Calculated properties

| crystal | case | theory | remark | kinetic energy of the H2O along the normal (at 98.76 fs) [eV] | kinetic energy of the H2O along the normal (at 121.21 fs) [eV] |
|---|---|---|---|---|---|
| α-cristobalite SiO2(101) with a single-silanol density of 4.9 nm⁻², plus 1.2 HCl/nm² | recoil ejection of H2O from the surface, kick along the outward normal to the group H2O as a whole, which has 1 O-Si bond to the surface and whose O lies 1.40 Å below the highest atom, 1.63 nm² cell at 0 K, one trajectory after a recoil of 7.274 eV | r2SCAN molecular dynamics | may be off, as the trajectory didn't conserve energy well | 0.47 | 0.44 |